{"formula": "KBaCrS4", "sg": "P21/m", "xc": "r²SCAN+rVV10", "net magnetization [μB/atom]": 0.14}
{"formula": "triclinic C14H18N2Ni2O14", "sg": "No. 2", "xc": "r²SCAN+U+rVV10", "net magnetization [μB/atom]": 0.00}
{"formula": "hexagonal LaCoZn", "sg": "No. 189", "xc": "DFT (r2SCAN)", "net magnetization [μB/atom]": 0.00}
{"formula": "monoclinic AgTa2O6", "sg": "No. 12", "xc": "DFT (r2SCAN)", "net magnetization [μB/atom]": 0.00}
{"formula": "Cs4AcU3Se8", "sg": "R-3m", "xc": "r²SCAN+rVV10", "net magnetization [μB/atom]": 0.56}
{"formula": "monoclinic TlCuAlF6", "sg": "No. 5", "xc": "r²SCAN+U", "net magnetization [μB/atom]": 0.11}
{"formula": "rhombohedral Na3Tl3MnBr8", "sg": "No. 166", "xc": "r²SCAN+U+rVV10", "net magnetization [μB/atom]": 0.00}
{"formula": "monoclinic Al2VS4", "sg": "No. 12", "xc": "DFT (r2SCAN)", "net magnetization [μB/atom]": 0.00}